First-principles data

Within r2SCAN, a Zn atom (bonded to 4 O; to 3 O without the defect; 2.62 Å from the defect) at interstitial H (charge +1; as a hydroxyl; nearest metals Zn at 2.3 Å, Zn at 2.6 Å, Zn at 2.6 Å, Zn at 2.7 Å and Ga at 2.8 Å) in amorphous form of InGaZnO4 (remark: such values missed their lab check; a learned potential made the glass) is found to have a ⁶⁷Zn NMR quadrupolar coupling parameter C_Q of -28.8 MHz and an asymmetry parameter of the nuclear quadrupole interaction of 0.69.

Within r2SCAN+rVV10//rev-vdW-DF2, formation of cyclo[C(CCH)CCHCHCH]* and H* from cyclo[C(CCH2)CCHCHCH]* on the NiAl(110) facet with Al/Ni termination (remark: the same calculation in rev-vdW-DF2 missed its lab check) is found to have a reaction barrier measured from the adsorbed reactant of 1.03 eV.

Within B2GP-PLYP-D3(BJ)//ωB97X-D3(BJ), the gas-phase electron-impact dissociative ionization Si(OH)3 + e⁻ → OH⁺ + Si(OH)2 + 2e⁻ (remark: not checked against measurements) is found to have a thermochemical threshold at 0 K of 16.34 eV.

electron-impact cracking of SiH3OO gas to O2⁺ + SiH3 + 2e⁻ (parent molecule: silylperoxyl radical) was studied in CCSD(T)//ωB97X-D3(BJ) (remark: not checked against measurements), where its thermochemical threshold at 0 K equals 14.13 eV.

Within PBE0-D3(BJ)/SMD//B3LYP-D4, Ge–Si bond cleavage in GeH3-SiH3 (a cluster model of SiGe) by HF2⁻ in aqueous solution (microsolvated by 3 additional H2O, c(etchant) = 1 mol/L, direct path without an adduct) (remark: this method missed its lab check; the change with temperature is unreliable; ωB97M-V's barriers for Ge and SiGe are far above those from measured etch rates) is found to have a log10 of the reaction rate per bond in 1/s from the Eyring equation at 80 °C with 1 M etchant of -12.6.

Within HSE06, Si substituting for Se in free-standing monolayer InSe (remark: a charge is only barely stable) is found to have a thermodynamically stable charge state with the Fermi level at mid-gap of 0.00 e, a maximum stable defect charge q_max of 2 e and a lower limit of the stable charge-state range of -1 e.

Within harmonic transition-state theory on optB88-vdW//rev-vdW-DF2, the reaction AlH(Me-amd)* → Al(Me-amd)* + H* on Al/Sc-terminated Al3Sc(111) (Me-amd: N,N'-dimethylacetamidinate) (remark: the same calculation in rev-vdW-DF2 missed its lab check on barriers) is found to have a base-10 logarithm of the forward reaction rate constant in s⁻¹ at 200 °C of 7.3, a base-10 logarithm of the forward reaction rate constant in s⁻¹ at 300 °C of 8.4, a base-10 logarithm of the forward reaction rate constant in s⁻¹ at 400 °C of 9.2 and a 300 °C reverse rate constant per site at unit coverages, log10(k/s⁻¹) of 10.7.

gaseous ZrHCl (name: chlorohydridozirconium) was studied in ωB97X-D3(BJ), where its vibrational zero-point energy equals 0.147 eV.

the gas-phase ion-pair formation e⁻ + HfMeF2 → HfMeF⁺ + F⁻ + e⁻ was studied in CCSD(T)//ωB97X-D3(BJ) (remark: not checked against measurements), where its thermochemical threshold at 0 K equals 10.47 eV.

HCl adsorbed on GaN(10-10), with one F on each top Ga and one H on each top N (coverage 1.01 per nm², intact) was studied in RPBE-D3//r2SCAN+rVV10 (remark: not checked against measurements; at best metastable, as a reacted form is lower in r2SCAN+rVV10), where its Ead (negative values indicate attraction to the surface) equals -0.43 eV.

A Zn atom (bonded to 5 O; 3.68 Å from the defect) at an O vacancy (charge 0; the missing O was bonded to 4 In; nearest metals In at 1.8 Å, In at 2.0 Å, In at 2.8 Å, In at 2.8 Å and In at 3.7 Å) in a-In-Zn-O (cation ratio In:Zn = 5:1) was studied in HSE06 on r2SCAN geometries (remark: such values missed their lab check; a learned potential made the glass; the structure isn't a minimum in HSE06; it may ionize in a larger cell; includes a lasting rearrangement of the glass), where its ⁶⁷Zn NMR quadrupolar coupling parameter C_Q equals -28.2 MHz.

Within PBE0-D3(BJ)//ωB97X-D3(BJ), electron-impact cracking of W(CO)4(PF3) gas to W(CO)4⁺ + PF3 + 2e⁻ (remark: not checked against measurements) is found to have a thermochemical threshold at 0 K of 10.06 eV.

Within r2SCAN+rVV10, the etch step (*O)3SiBr + HF(g) → (*O)3SiF + HBr(g) (HF replacing Br) on hydroxylated (101) face of α-cristobalite (SiO2) bearing 4.9 Q³ silanols per nm² (1.63 nm² slab model) (remark: charges from the smooth valence density) is found to have a net atomic charge of the reacting Si in the TS from Bader analysis of 3.15 e, a net atomic charge of the reacting Br in the TS from Bader analysis of -0.60 e, a net atomic charge of the reacting F in the TS from Bader analysis of -0.82 e and a net atomic charge of the reacting H in the TS from Bader analysis of 0.69 e.

Within PBE0-D3(BJ), the gas-phase reaction Ta(OMe)5 + HF → TaF(OMe)4 + MeOH is found to have a modulus of the imaginary harmonic frequency of the transition structure of 54 cm-1, a F···H separation in the TS structure for the bond undergoing scission of 0.969 Å, a Ta···O separation in the TS structure for the bond undergoing scission of 2.007 Å, an internuclear distance of the partially formed O-H bond in the activated complex of 1.533 Å and an internuclear distance of the partially formed Ta-F bond in the activated complex of 2.887 Å.

Within LDA, ferroelectric Pca21-phase ZrO2 with uncompensated V_O (6.25% of O sites) (Zr32O60 cell at its equilibrium lattice parameters) (remark: not checked against measurements) is found to have a Hill-averaged bulk modulus of 195 GPa and a shear modulus G (VRH) of 101 GPa.

The reaction Mo(PhEt)2 → C16H19Mo* + H* (by C-H scission, on the surface's metal atoms; Mo(PhEt)2 = bis(ethylbenzene)molybdenum) at a full inhibitor layer of 3-hexyne (bound by hexyne → C6H9* + ½ H2; 2.8 per nm²), less one molecule per cell, on bare TiN(100) (1.78 nm² cell) was studied in r2SCAN+rVV10 (remark: not checked against measurements; a structure isn't fully relaxed; an unconfirmed saddle), where its TS energy relative to separated reactants equals 0.40 eV and its TS energy on the inhibited surface relative to that on the uninhibited surface, each at its best site equals 0.47 eV.